Relaxed structures from a DFT study of a Ga vacancy near the interface of pseudomorphic Al0.25Ga0.75N on GaN(0001)

They can include metastable forms and reference structures, such as a clean host or a free molecule. Learned potentials proposed many of the starting structures, and made any amorphous part.

A periodic cell (Al20Ga139N160, charge +1), relaxed in r2SCAN:
319
Lattice="12.7344 0 0 0 11.0283 0 0 0 25.7721" pbc="T T T"
N 3.165 1.828 0.684
N 6.347 1.832 0.724
N 9.537 1.827 0.675
N 12.722 1.828 0.726
N 1.575 4.586 0.73
N 4.757 4.589 0.727
N 7.94 4.585 0.717
N 11.132 4.582 0.72
N 6.345 7.346 0.678
N 9.533 7.344 0.718
N 12.719 7.342 0.677
N 3.164 7.351 0.728
N 1.574 10.1 0.725
N 4.75 10.102 0.728
N 7.938 10.099 0.721
N 11.122 10.1 0.721
Ga 7.947 0.914 1.339
Ga 11.124 0.913 1.346
Ga 9.534 3.661 1.337
Ga 4.758 6.431 1.35
Ga 7.933 6.427 1.337
Ga 11.13 6.424 1.338
Ga 6.342 9.178 1.347
Ga 9.53 9.181 1.349
Ga 12.714 9.174 1.339
Ga 1.581 0.908 1.354
Ga 4.751 0.913 1.354
Ga 3.167 3.659 1.353
Ga 6.349 3.67 1.354
Ga 12.72 3.663 1.359
Ga 1.57 6.429 1.351
Ga 3.16 9.185 1.366
N 1.574 0.891 3.325
N 4.747 0.908 3.324
N 7.939 0.91 3.3
N 11.128 0.905 3.314
N 3.161 3.653 3.32
N 6.341 3.669 3.311
N 9.529 3.659 3.298
N 12.719 3.651 3.321
N 1.568 6.426 3.319
N 4.74 6.429 3.317
N 7.925 6.423 3.297
N 11.119 6.414 3.3
N 3.143 9.187 3.332
N 6.326 9.181 3.312
N 9.519 9.177 3.307
N 12.701 9.169 3.301
Ga 6.347 1.831 3.934
Ga 9.532 1.823 3.933
Ga 1.572 4.583 3.942
Ga 4.75 4.588 3.943
Ga 7.939 4.583 3.93
Ga 11.123 4.573 3.931
Ga 6.338 7.342 3.94
Ga 9.521 7.334 3.923
Ga 12.701 7.339 3.937
Ga 7.925 10.1 3.929
Ga 11.114 10.088 3.932
Ga 3.154 1.817 3.966
Ga 12.726 1.813 3.956
Ga 3.155 7.355 3.959
Ga 1.538 10.082 3.96
Ga 4.736 10.099 3.96
N 0.014 1.792 5.938
N 3.14 1.803 5.946
N 6.349 1.836 5.893
N 9.54 1.815 5.892
N 1.572 4.586 5.904
N 4.743 4.595 5.907
N 7.943 4.58 5.889
N 11.131 4.554 5.89
N 6.331 7.345 5.899
N 9.515 7.326 5.879
N 12.687 7.324 5.899
N 3.143 7.385 5.942
N 4.706 10.1 5.94
N 7.908 10.098 5.888
N 11.094 10.079 5.895
N 1.483 10.052 5.953
Ga 4.769 0.922 6.541
Ga 7.941 0.908 6.521
Ga 11.127 0.89 6.517
Ga 12.726 3.643 6.532
Ga 3.158 3.663 6.536
Ga 6.346 3.677 6.526
Ga 9.532 3.652 6.522
Ga 1.556 6.426 6.522
Ga 4.734 6.442 6.537
Ga 7.923 6.417 6.519
Ga 11.095 6.389 6.51
Ga 6.32 9.182 6.532
Ga 9.492 9.162 6.508
Ga 1.579 0.829 6.59
Ga 12.626 9.127 6.62
Ga 3.091 9.226 6.589
N 11.187 0.833 8.469
N 7.972 0.915 8.475
N 4.824 0.961 8.489
N 0.031 3.588 8.492
N 9.555 3.641 8.478
N 3.159 3.67 8.492
N 6.351 3.708 8.483
N 7.917 6.424 8.473
N 11.103 6.381 8.461
N 1.531 6.485 8.475
N 4.695 6.504 8.494
N 6.316 9.202 8.487
N 9.505 9.157 8.461
N 1.728 0.647 8.652
N 2.999 9.448 8.656
Ga 12.642 7.435 9.024
Ga 11.183 9.982 9.023
Ga 0.031 1.727 9.143
Ga 9.581 1.797 9.109
Ga 6.407 1.872 9.124
Ga 11.154 4.548 9.111
Ga 1.572 4.609 9.12
Ga 4.752 4.63 9.119
Ga 7.965 4.59 9.115
Ga 9.517 7.321 9.099
Ga 3.088 7.425 9.147
Ga 6.337 7.362 9.121
Ga 7.943 10.108 9.114
Ga 3.252 1.838 9.157
N 1.762 10.216 9.185
Ga 4.787 10.188 9.161
N 1.724 10.191 10.773
N 0.015 7.39 10.986
N 9.562 7.352 11.049
N 11.193 10.105 10.99
N 0.035 1.834 11.07
N 9.588 1.838 11.054
N 3.246 1.884 11.086
N 6.408 1.861 11.074
N 1.608 4.62 11.065
N 4.792 4.628 11.068
N 7.985 4.605 11.066
N 11.166 4.602 11.059
N 3.191 7.382 11.073
N 6.382 7.369 11.066
N 7.993 10.122 11.063
N 4.841 10.151 11.092
Ga 0.062 9.222 11.588
Ga 3.248 9.226 11.648
Ga 7.994 0.931 11.711
Ga 11.169 0.911 11.686
Ga 1.655 0.963 11.659
Ga 4.827 0.956 11.738
Ga 0.019 3.686 11.694
Ga 3.207 3.718 11.72
Ga 6.389 3.7 11.703
Ga 9.573 3.679 11.704
Ga 7.973 6.441 11.708
Ga 1.591 6.46 11.687
Ga 4.793 6.459 11.712
Ga 11.162 6.451 11.678
Ga 6.414 9.2 11.722
Ga 9.589 9.191 11.669
N 1.654 0.939 13.615
N 11.136 0.941 13.64
N 0.021 3.685 13.633
N 6.384 3.695 13.645
N 1.574 6.469 13.64
N 11.2 6.469 13.635
N 0.054 9.184 13.568
N 3.198 9.22 13.591
N 9.584 9.203 13.615
N 8.015 0.95 13.664
N 4.774 0.958 13.679
N 3.2 3.662 13.668
N 9.572 3.651 13.659
N 4.821 6.471 13.663
N 7.947 6.463 13.662
N 6.394 9.167 13.671
Al 0.022 7.379 14.236
Ga 0.024 1.843 14.263
Al 9.577 1.848 14.266
Al 3.206 1.855 14.264
Ga 6.397 1.858 14.295
Ga 1.605 4.614 14.281
Ga 4.794 4.614 14.292
Ga 7.98 4.607 14.286
Ga 11.164 4.611 14.274
Ga 3.195 7.376 14.264
Al 6.387 7.364 14.275
Ga 9.574 7.365 14.271
Ga 1.619 10.127 14.27
Ga 4.798 10.125 14.278
Ga 7.992 10.121 14.282
Ga 11.18 10.116 14.252
N 0.014 7.374 16.132
N 3.194 1.849 16.154
N 9.571 1.847 16.157
N 0.019 1.881 16.218
N 6.385 1.885 16.244
N 1.573 4.593 16.231
N 4.819 4.589 16.241
N 7.944 4.586 16.238
N 11.189 4.591 16.227
N 3.195 7.405 16.219
N 6.381 7.361 16.164
N 9.567 7.398 16.225
N 1.638 10.103 16.219
N 4.756 10.1 16.229
N 8.009 10.101 16.233
N 11.135 10.097 16.21
Ga 1.612 0.933 16.843
Ga 4.781 0.933 16.843
Ga 7.984 0.932 16.847
Ga 11.155 0.928 16.835
Al 0.013 3.685 16.832
Ga 3.194 3.681 16.844
Al 6.381 3.688 16.846
Ga 9.567 3.679 16.843
Ga 7.968 6.447 16.845
Ga 1.595 6.454 16.834
Ga 4.791 6.45 16.844
Ga 11.166 6.451 16.834
Ga 0.016 9.194 16.84
Al 3.196 9.201 16.838
Ga 6.383 9.193 16.843
Al 9.57 9.199 16.832
N 0.007 3.68 18.724
N 6.373 3.683 18.736
N 3.189 9.197 18.727
N 9.561 9.197 18.724
N 1.631 0.943 18.797
N 4.748 0.944 18.799
N 8 0.944 18.801
N 11.118 0.942 18.792
N 3.189 3.644 18.799
N 9.559 3.644 18.799
N 1.564 6.46 18.792
N 4.812 6.46 18.799
N 7.934 6.459 18.8
N 11.185 6.459 18.792
N 0.008 9.158 18.794
N 6.374 9.159 18.799
Ga 0.006 1.85 19.407
Al 3.189 1.844 19.408
Ga 6.373 1.85 19.41
Al 9.559 1.843 19.405
Ga 1.591 4.598 19.405
Ga 4.785 4.599 19.41
Ga 7.961 4.598 19.41
Ga 11.156 4.598 19.405
Al 0.006 7.358 19.405
Ga 3.187 7.365 19.409
Al 6.372 7.358 19.407
Ga 9.559 7.365 19.406
Ga 1.604 10.112 19.41
Ga 4.775 10.112 19.409
Ga 7.973 10.111 19.407
Ga 11.144 10.111 19.407
N 3.182 1.84 21.298
N 9.551 1.839 21.296
N 0 7.354 21.296
N 6.365 7.354 21.297
N 0 1.877 21.366
N 6.366 1.877 21.369
N 1.557 4.578 21.365
N 4.806 4.578 21.369
N 7.925 4.577 21.369
N 11.176 4.578 21.365
N 3.181 7.392 21.367
N 9.551 7.391 21.365
N 1.623 10.092 21.367
N 4.74 10.091 21.368
N 7.991 10.091 21.367
N 11.109 10.091 21.366
Ga 1.597 0.924 21.975
Ga 4.766 0.923 21.976
Ga 7.964 0.924 21.973
Ga 11.136 0.923 21.973
Al -0.001 3.677 21.974
Ga 3.181 3.67 21.976
Al 6.364 3.677 21.975
Ga 9.55 3.669 21.972
Ga 1.583 6.437 21.975
Ga 4.779 6.438 21.975
Ga 7.95 6.438 21.973
Ga 11.148 6.438 21.972
Al 3.181 9.191 21.976
Ga 6.364 9.184 21.974
Al 9.549 9.191 21.974
Ga 12.732 9.183 21.974
N 1.618 0.935 23.935
N 4.73 0.935 23.936
N 7.984 0.936 23.934
N 11.101 0.936 23.933
N 3.174 3.632 23.937
N 9.543 3.632 23.932
N 6.356 3.673 23.871
N 12.728 3.671 23.871
N 1.548 6.449 23.935
N 11.169 6.449 23.933
N 4.798 6.45 23.936
N 7.913 6.451 23.933
N 6.355 9.147 23.934
N 12.725 9.146 23.934
N 3.173 9.187 23.872
N 9.541 9.187 23.869
Ga 6.356 1.838 24.537
Al 9.542 1.833 24.544
Ga 12.727 1.837 24.538
Ga 1.579 4.589 24.541
Ga 4.768 4.59 24.539
Ga 7.945 4.589 24.532
Ga 11.138 4.587 24.534
Al 6.354 7.349 24.546
Al 12.725 7.347 24.545
Ga 3.173 7.354 24.54
Ga 9.541 7.352 24.532
Ga 1.585 10.103 24.538
Ga 4.759 10.104 24.54
Ga 7.95 10.103 24.535
Ga 11.128 10.104 24.535
Al 3.173 1.833 24.55

A periodic cell (Al20Ga139N160, charge +1, net moment 2 μB), relaxed in r2SCAN:
319
Lattice="12.7344 0 0 0 11.0283 0 0 0 25.7721" pbc="T T T"
N -0.001 1.84 0.712
N 3.183 1.838 0.667
N 6.367 1.84 0.711
N 9.549 1.838 0.666
N 1.589 4.593 0.71
N 4.777 4.594 0.712
N 7.956 4.594 0.713
N 11.142 4.593 0.712
N 3.183 7.353 0.713
N 6.367 7.352 0.667
N 9.549 7.353 0.712
N 12.733 7.351 0.667
N 1.592 10.108 0.714
N 4.773 10.107 0.713
N 7.959 10.108 0.712
N 11.139 10.107 0.713
Ga 1.596 0.922 1.329
Ga 4.771 0.922 1.328
Ga 7.963 0.922 1.332
Ga 11.134 0.922 1.327
Ga 3.183 3.671 1.33
Ga 6.367 3.676 1.344
Ga 9.549 3.67 1.332
Ga 12.733 3.677 1.341
Ga 1.586 6.434 1.328
Ga 4.781 6.435 1.33
Ga 7.953 6.435 1.333
Ga 11.145 6.435 1.33
Ga 3.183 9.189 1.341
Ga 6.367 9.183 1.33
Ga 9.548 9.189 1.342
Ga 12.732 9.183 1.329
N 1.593 0.92 3.293
N 4.776 0.921 3.287
N 7.96 0.92 3.292
N 11.136 0.921 3.287
N 3.183 3.676 3.29
N 6.367 3.676 3.299
N 9.549 3.674 3.292
N 12.733 3.677 3.297
N 1.589 6.43 3.287
N 4.778 6.433 3.29
N 7.956 6.434 3.293
N 11.141 6.432 3.29
N 3.183 9.189 3.301
N 6.367 9.187 3.29
N 9.547 9.189 3.297
N 12.732 9.187 3.293
Ga 3.188 1.84 3.916
Ga 6.368 1.838 3.923
Ga 9.548 1.839 3.926
Ga 12.728 1.839 3.912
Ga 1.592 4.593 3.922
Ga 4.775 4.595 3.922
Ga 7.959 4.596 3.924
Ga 11.139 4.595 3.922
Ga 3.183 7.345 3.913
Ga 12.733 7.345 3.916
Ga 6.367 7.352 3.927
Ga 9.549 7.351 3.923
Ga 1.589 10.109 3.906
Ga 4.78 10.112 3.913
Ga 7.957 10.11 3.922
Ga 11.137 10.112 3.912
N 3.19 1.838 5.874
N 6.368 1.839 5.884
N 9.55 1.838 5.886
N 12.727 1.837 5.872
N 1.591 4.59 5.885
N 4.775 4.595 5.883
N 7.959 4.597 5.884
N 11.141 4.593 5.883
N 0.001 7.343 5.874
N 3.18 7.345 5.874
N 6.365 7.353 5.887
N 9.551 7.352 5.885
N 1.591 10.108 5.89
N 4.778 10.114 5.874
N 7.958 10.11 5.884
N 11.138 10.113 5.872
Ga 1.592 0.921 6.473
Ga 4.778 0.921 6.511
Ga 7.958 0.92 6.515
Ga 11.139 0.919 6.511
Ga 3.185 3.675 6.512
Ga 6.368 3.678 6.515
Ga 9.548 3.677 6.515
Ga 12.731 3.674 6.512
Ga 1.591 6.427 6.511
Ga 4.774 6.432 6.513
Ga 7.958 6.434 6.516
Ga 11.141 6.43 6.512
Ga 3.184 9.188 6.475
Ga 6.367 9.191 6.512
Ga 9.549 9.19 6.512
Ga 12.731 9.187 6.473
N 1.592 1.149 8.398
N 3.375 9.078 8.405
N 12.531 9.07 8.398
N 4.784 0.924 8.474
N 7.957 0.92 8.475
N 11.132 0.923 8.474
N 3.19 3.683 8.474
N 6.37 3.679 8.476
N 9.546 3.677 8.474
N 12.728 3.677 8.477
N 1.59 6.419 8.475
N 4.778 6.429 8.474
N 7.957 6.436 8.475
N 11.135 6.423 8.473
N 6.372 9.191 8.473
N 9.543 9.189 8.476
Ga 6.377 1.845 9.117
Ga 9.538 1.845 9.115
Ga 12.689 1.845 9.139
Ga 3.228 1.852 9.134
Ga 1.592 4.58 9.118
Ga 4.785 4.593 9.118
Ga 7.96 4.6 9.116
Ga 11.129 4.589 9.119
Ga 0.005 7.302 9.134
Ga 3.172 7.304 9.138
Ga 6.369 7.353 9.114
Ga 9.547 7.35 9.116
Ga 4.809 10.141 9.138
Ga 7.957 10.118 9.119
Ga 11.109 10.141 9.139
N 3.191 1.842 11.071
N 6.367 1.835 11.072
N 9.55 1.837 11.067
N 12.725 1.838 11.078
N 1.593 4.594 11.072
N 4.776 4.595 11.071
N 7.961 4.596 11.07
N 11.136 4.594 11.071
N 3.183 7.338 11.077
N 12.733 7.34 11.071
N 6.367 7.353 11.065
N 9.55 7.35 11.07
N 4.786 10.115 11.077
N 7.956 10.113 11.071
N 11.136 10.115 11.077
N 1.591 10.108 11.322
Ga 4.78 0.923 11.73
Ga 7.96 0.921 11.719
Ga 11.133 0.923 11.73
Ga 1.593 0.97 11.724
Ga 3.187 3.684 11.721
Ga 6.37 3.675 11.707
Ga 9.546 3.673 11.718
Ga 12.729 3.685 11.71
Ga 1.589 6.427 11.729
Ga 4.787 6.426 11.72
Ga 7.957 6.432 11.715
Ga 11.132 6.426 11.72
Ga 3.228 9.163 11.711
Ga 6.377 9.185 11.72
Ga 9.54 9.187 11.709
Ga 12.689 9.161 11.723
N 6.367 3.676 13.649
N 9.548 9.19 13.649
N 1.621 0.945 13.68
N 4.745 0.937 13.678
N 7.989 0.936 13.673
N 11.109 0.937 13.678
N 3.184 3.641 13.673
N 9.549 3.639 13.672
N 12.732 3.677 13.65
N 1.56 6.449 13.677
N 4.807 6.45 13.673
N 11.171 6.449 13.672
N 7.927 6.451 13.67
N 12.726 9.149 13.68
N 3.189 9.185 13.656
N 6.367 9.154 13.673
Al 3.188 1.842 14.288
Ga 6.37 1.84 14.298
Al 9.547 1.839 14.285
Ga 12.728 1.842 14.302
Ga 1.59 4.591 14.3
Ga 4.778 4.594 14.298
Ga 7.958 4.595 14.295
Ga 11.139 4.594 14.298
Ga 3.185 7.344 14.301
Al 12.731 7.344 14.288
Al 6.368 7.351 14.283
Ga 9.548 7.352 14.297
Ga 1.591 10.108 14.292
Ga 4.781 10.111 14.301
Ga 7.958 10.11 14.298
Ga 11.134 10.11 14.302
N 3.183 1.838 16.174
N 9.549 1.838 16.173
N 6.367 1.873 16.248
N 12.733 1.873 16.25
N 1.56 4.576 16.248
N 4.806 4.577 16.247
N 7.927 4.577 16.246
N 11.172 4.577 16.247
N -0.001 7.351 16.174
N 3.183 7.387 16.248
N 6.366 7.352 16.172
N 9.55 7.388 16.247
N 1.622 10.091 16.243
N 4.744 10.091 16.249
N 7.989 10.091 16.247
N 11.11 10.091 16.249
Ga 1.597 0.922 16.857
Ga 4.769 0.923 16.858
Ga 7.964 0.922 16.858
Ga 11.134 0.923 16.858
Ga 3.183 3.669 16.859
Al 6.367 3.676 16.852
Ga 9.549 3.669 16.857
Al 12.733 3.676 16.854
Ga 1.584 6.435 16.858
Ga 4.782 6.436 16.858
Ga 7.952 6.436 16.856
Ga 11.146 6.436 16.858
Ga -0.001 9.182 16.857
Al 3.182 9.19 16.852
Ga 6.367 9.181 16.858
Al 9.549 9.189 16.853
N 6.366 3.676 18.74
N 12.733 3.676 18.741
N 3.182 9.19 18.739
N 9.549 9.19 18.74
N 1.624 0.937 18.808
N 4.741 0.937 18.809
N 7.991 0.938 18.809
N 11.108 0.937 18.809
N 3.182 3.638 18.81
N 9.549 3.638 18.809
N 1.558 6.452 18.809
N 4.807 6.452 18.809
N 7.925 6.452 18.808
N 11.174 6.452 18.809
N -0.001 9.152 18.808
N 6.366 9.152 18.809
Ga -0.001 1.844 19.416
Al 3.183 1.837 19.415
Ga 6.366 1.845 19.416
Al 9.55 1.838 19.415
Ga 1.585 4.591 19.417
Ga 4.78 4.591 19.416
Ga 7.952 4.591 19.416
Ga 11.147 4.591 19.416
Al -0.001 7.352 19.415
Ga 3.183 7.359 19.416
Al 6.366 7.352 19.415
Ga 9.549 7.358 19.416
Ga 1.596 10.105 19.417
Ga 4.768 10.105 19.416
Ga 7.964 10.105 19.416
Ga 11.136 10.105 19.416
N 3.183 1.837 21.301
N 9.55 1.838 21.301
N -0.001 7.352 21.301
N 6.366 7.352 21.301
N -0.001 1.875 21.371
N 6.366 1.875 21.371
N 1.558 4.576 21.372
N 4.807 4.576 21.371
N 7.925 4.576 21.371
N 11.174 4.576 21.371
N 3.183 7.39 21.371
N 9.55 7.39 21.371
N 1.623 10.09 21.371
N 4.741 10.089 21.371
N 7.991 10.09 21.371
N 11.109 10.089 21.371
Ga 1.597 0.922 21.975
Ga 4.768 0.922 21.975
Ga 7.964 0.922 21.974
Ga 11.135 0.922 21.975
Ga 3.183 3.668 21.974
Al 6.366 3.676 21.975
Ga 9.549 3.668 21.974
Al 12.733 3.676 21.975
Ga 1.584 6.437 21.975
Ga 4.781 6.437 21.975
Ga 7.951 6.436 21.975
Ga 11.148 6.437 21.974
Ga -0.001 9.182 21.975
Al 3.182 9.19 21.976
Ga 6.366 9.182 21.975
Al 9.549 9.19 21.975
N 1.625 0.939 23.931
N 4.74 0.938 23.931
N 7.993 0.939 23.93
N 11.107 0.939 23.931
N 3.183 3.635 23.93
N 9.549 3.636 23.93
N 6.366 3.676 23.867
N 12.733 3.676 23.867
N 1.556 6.453 23.931
N 4.809 6.453 23.931
N 7.923 6.452 23.93
N 11.176 6.453 23.931
N -0.001 9.15 23.931
N 6.366 9.149 23.931
N 3.182 9.19 23.868
N 9.549 9.19 23.867
Al 3.183 1.838 24.539
Ga 6.367 1.842 24.529
Al 9.549 1.838 24.538
Ga 12.733 1.842 24.529
Ga 1.587 4.592 24.528
Ga 4.779 4.592 24.529
Ga 7.954 4.593 24.53
Ga 11.145 4.592 24.529
Ga 3.183 7.356 24.53
Al 6.367 7.352 24.539
Ga 9.549 7.356 24.529
Al 12.733 7.351 24.539
Ga 1.594 10.107 24.53
Ga 4.771 10.106 24.53
Ga 7.962 10.107 24.529
Ga 11.137 10.106 24.529

A periodic cell (Al20Ga139N160, charge -1, net moment 2 μB), relaxed in r2SCAN:
319
Lattice="12.7344 0 0 0 11.0283 0 0 0 25.7721" pbc="T T T"
N 3.181 1.837 0.663
N 6.365 1.84 0.71
N 9.546 1.838 0.663
N 12.731 1.839 0.707
N 1.587 4.592 0.706
N 4.775 4.593 0.71
N 7.954 4.594 0.712
N 11.141 4.593 0.709
N 12.731 7.35 0.661
N 3.182 7.352 0.708
N 6.365 7.351 0.665
N 9.547 7.353 0.709
N 1.591 10.107 0.706
N 4.772 10.107 0.708
N 7.957 10.108 0.709
N 11.137 10.107 0.706
Ga 1.593 0.921 1.335
Ga 4.768 0.921 1.336
Ga 7.961 0.921 1.34
Ga 11.133 0.921 1.335
Ga 3.18 3.67 1.338
Ga 9.548 3.669 1.341
Ga 12.731 3.676 1.349
Ga 1.583 6.433 1.335
Ga 4.779 6.435 1.339
Ga 7.951 6.436 1.342
Ga 11.144 6.435 1.338
Ga 3.18 9.189 1.347
Ga 6.365 9.183 1.339
Ga 12.73 9.182 1.335
Ga 6.364 3.675 1.353
Ga 9.547 9.189 1.35
N 1.589 0.919 3.287
N 4.772 0.92 3.287
N 7.957 0.918 3.293
N 11.134 0.92 3.283
N 3.18 3.673 3.29
N 6.364 3.675 3.302
N 9.547 3.673 3.293
N 12.73 3.676 3.297
N 1.587 6.428 3.284
N 4.776 6.431 3.291
N 7.954 6.434 3.295
N 11.139 6.431 3.288
N 3.18 9.187 3.294
N 6.364 9.186 3.291
N 9.545 9.188 3.296
N 12.729 9.185 3.283
Ga 3.181 1.836 3.932
Ga 6.364 1.835 3.937
Ga 9.548 1.836 3.94
Ga 12.727 1.836 3.928
Ga 1.588 4.593 3.937
Ga 4.77 4.594 3.938
Ga 7.957 4.595 3.938
Ga 11.139 4.595 3.939
Ga 3.178 7.346 3.928
Ga 12.731 7.348 3.935
Ga 6.363 7.351 3.942
Ga 9.55 7.351 3.94
Ga 1.583 10.105 3.926
Ga 4.773 10.109 3.929
Ga 7.956 10.107 3.938
Ga 11.139 10.109 3.931
N 3.183 1.833 5.879
N 6.363 1.837 5.889
N 9.545 1.838 5.889
N 12.726 1.833 5.874
N 1.589 4.586 5.889
N 4.769 4.593 5.89
N 7.956 4.596 5.89
N 11.139 4.592 5.888
N 0.001 7.34 5.87
N 3.176 7.344 5.874
N 6.361 7.352 5.893
N 9.55 7.352 5.89
N 1.582 10.102 5.874
N 4.771 10.111 5.876
N 7.953 10.107 5.888
N 11.134 10.114 5.868
Ga 1.583 0.897 6.504
Ga 4.769 0.915 6.528
Ga 7.955 0.916 6.53
Ga 11.139 0.911 6.528
Ga 3.178 3.667 6.533
Ga 6.363 3.677 6.531
Ga 9.549 3.675 6.532
Ga 12.729 3.666 6.532
Ga 1.584 6.43 6.529
Ga 4.764 6.435 6.533
Ga 7.958 6.437 6.533
Ga 11.148 6.435 6.539
Ga 3.163 9.192 6.507
Ga 6.358 9.193 6.533
Ga 9.556 9.194 6.538
Ga 12.724 9.183 6.558
N 1.59 1.13 8.408
N 3.361 9.086 8.409
N 12.618 9.121 8.419
N 4.78 0.924 8.482
N 7.952 0.919 8.482
N 11.128 0.917 8.479
N 3.186 3.678 8.486
N 6.366 3.677 8.486
N 9.542 3.669 8.484
N 12.723 3.669 8.487
N 1.585 6.418 8.479
N 4.772 6.427 8.485
N 7.954 6.435 8.484
N 11.134 6.411 8.486
N 6.364 9.195 8.485
N 9.53 9.196 8.487
Ga 3.206 1.835 9.148
Ga 6.37 1.84 9.126
Ga 9.546 1.831 9.121
Ga 12.701 1.82 9.146
Ga 1.583 4.588 9.123
Ga 4.774 4.596 9.127
Ga 7.959 4.599 9.121
Ga 11.133 4.593 9.125
Ga 3.155 7.333 9.142
Ga 0.007 7.388 9.112
Ga 6.36 7.356 9.119
Ga 9.559 7.357 9.114
Ga 4.777 10.132 9.148
Ga 7.958 10.111 9.126
Ga 11.183 10.097 9.116
N 3.192 1.848 11.084
N 6.367 1.837 11.081
N 9.549 1.838 11.075
N 12.729 1.841 11.087
N 1.593 4.597 11.08
N 4.775 4.599 11.081
N 7.96 4.598 11.078
N 11.137 4.596 11.082
N -0.001 7.35 11.071
N 3.184 7.346 11.085
N 6.367 7.354 11.073
N 9.55 7.351 11.075
N 4.787 10.116 11.088
N 7.956 10.112 11.082
N 11.141 10.113 11.076
N 1.605 10.126 11.212
Ga 1.596 0.892 11.7
Ga 4.771 0.92 11.726
Ga 7.961 0.92 11.716
Ga 11.144 0.912 11.716
Ga -0.001 3.675 11.706
Ga 3.181 3.678 11.719
Ga 6.367 3.678 11.705
Ga 9.551 3.674 11.715
Ga 1.583 6.442 11.714
Ga 4.774 6.44 11.717
Ga 7.96 6.438 11.711
Ga 11.15 6.442 11.708
Ga 0.039 9.212 11.669
Ga 3.156 9.211 11.685
Ga 6.367 9.191 11.719
Ga 9.56 9.194 11.697
N 4.746 0.94 13.686
N 7.99 0.939 13.679
N 11.11 0.939 13.681
N 1.623 0.963 13.696
N 3.186 3.647 13.681
N 9.549 3.641 13.678
N 6.368 3.677 13.655
N 12.732 3.682 13.656
N 4.811 6.45 13.679
N 1.561 6.452 13.68
N 7.928 6.452 13.675
N 11.171 6.451 13.675
N 12.722 9.149 13.681
N 3.204 9.181 13.669
N 6.372 9.155 13.68
N 9.549 9.192 13.651
Ga 1.592 10.112 14.242
Ga 0.003 1.841 14.289
Al 3.181 1.843 14.282
Ga 6.367 1.839 14.291
Al 9.553 1.838 14.277
Ga 1.59 4.599 14.289
Ga 4.777 4.598 14.29
Ga 7.959 4.597 14.288
Ga 11.142 4.599 14.287
Ga 3.186 7.356 14.289
Al 6.368 7.354 14.277
Ga 9.553 7.356 14.284
Al 12.732 7.359 14.271
Ga 4.775 10.106 14.292
Ga 7.962 10.109 14.288
Ga 11.149 10.105 14.282
N 3.189 1.843 16.18
N 9.55 1.84 16.174
N 7.928 4.579 16.248
N 11.172 4.579 16.249
N 0 7.35 16.173
N 6.368 7.354 16.174
N 9.55 7.39 16.247
N 1.624 10.093 16.233
N 7.991 10.093 16.249
N 11.109 10.094 16.249
N 6.369 1.876 16.251
N 12.731 1.877 16.253
N 1.56 4.577 16.25
N 4.808 4.579 16.251
N 3.184 7.385 16.253
N 4.749 10.095 16.255
Ga 1.597 0.919 16.836
Ga 4.771 0.924 16.849
Ga 7.966 0.923 16.848
Ga 11.137 0.922 16.846
Al -0.001 3.677 16.844
Ga 3.184 3.671 16.849
Al 6.368 3.678 16.845
Ga 9.551 3.671 16.847
Ga 1.585 6.437 16.846
Ga 4.781 6.438 16.849
Ga 7.954 6.439 16.847
Ga 11.149 6.439 16.846
Ga 0.005 9.187 16.834
Al 3.18 9.193 16.834
Ga 6.368 9.185 16.849
Al 9.552 9.192 16.843
N 6.367 3.677 18.739
N 12.733 3.678 18.739
N 3.183 9.191 18.733
N 9.549 9.19 18.738
N 1.625 0.939 18.803
N 4.743 0.939 18.81
N 7.992 0.939 18.808
N 11.108 0.939 18.808
N 3.183 3.64 18.809
N 9.55 3.639 18.808
N 1.558 6.453 18.808
N 4.809 6.453 18.809
N 7.925 6.453 18.807
N 11.174 6.453 18.807
N 0 9.153 18.802
N 6.367 9.152 18.809
Ga 0 1.844 19.404
Al 3.182 1.838 19.405
Ga 6.367 1.845 19.409
Al 9.551 1.839 19.408
Ga 1.585 4.593 19.408
Ga 4.78 4.593 19.409
Ga 7.953 4.593 19.409
Ga 11.147 4.593 19.408
Al -0.001 7.354 19.404
Ga 3.183 7.361 19.405
Al 6.367 7.353 19.408
Ga 9.55 7.359 19.408
Ga 1.596 10.107 19.402
Ga 4.768 10.106 19.406
Ga 7.964 10.107 19.409
Ga 11.138 10.106 19.404
N 3.182 1.838 21.297
N 9.549 1.839 21.298
N 6.367 7.352 21.298
N 12.733 7.353 21.296
N -0.001 1.876 21.366
N 6.366 1.877 21.369
N 1.557 4.576 21.368
N 4.808 4.576 21.369
N 7.925 4.576 21.368
N 11.174 4.576 21.367
N 3.183 7.391 21.366
N 9.549 7.39 21.367
N 1.624 10.09 21.364
N 4.741 10.09 21.367
N 7.991 10.091 21.368
N 11.108 10.09 21.366
Ga 1.597 0.922 21.968
Ga 4.767 0.923 21.969
Ga 7.964 0.923 21.971
Ga 11.135 0.923 21.968
Ga 3.182 3.668 21.97
Al 6.366 3.676 21.973
Ga 9.549 3.669 21.971
Al 12.733 3.676 21.97
Ga 1.584 6.437 21.968
Ga 4.78 6.437 21.97
Ga 7.951 6.437 21.971
Ga 11.148 6.437 21.969
Ga -0.001 9.183 21.968
Al 3.182 9.191 21.969
Ga 6.365 9.183 21.97
Al 9.55 9.19 21.971
N 1.625 0.939 23.925
N 4.739 0.939 23.926
N 7.992 0.939 23.927
N 11.105 0.939 23.925
N 3.182 3.635 23.926
N 9.548 3.636 23.927
N 6.365 3.676 23.865
N 12.732 3.676 23.862
N 1.555 6.453 23.925
N 4.809 6.453 23.927
N 7.922 6.452 23.927
N 11.175 6.453 23.926
N 6.365 9.149 23.927
N 12.732 9.149 23.924
N 3.182 9.19 23.862
N 9.548 9.19 23.863
Al 3.181 1.838 24.538
Ga 6.365 1.842 24.532
Al 9.548 1.838 24.539
Ga 12.732 1.842 24.529
Ga 1.586 4.592 24.529
Ga 4.777 4.592 24.532
Ga 7.953 4.593 24.533
Ga 11.144 4.592 24.531
Ga 3.182 7.356 24.53
Al 6.365 7.352 24.54
Ga 9.549 7.356 24.531
Al 12.732 7.351 24.538
Ga 1.593 10.107 24.529
Ga 4.77 10.106 24.53
Ga 7.961 10.107 24.531
Ga 11.136 10.106 24.529
